- gas-phase insertion pathway from ReCl5 + SiF2 to Re(SiClF2)Cl4: ωB97X-D3(BJ) length of the reacting Re–Cl bond in the first reactant 2.29 angstrom, Mayer bond order of the first reactant's reacting rhenium–chlorine bond 1.04, atomic charge of Re in the first reactant from Hirshfeld population analysis 0.46 e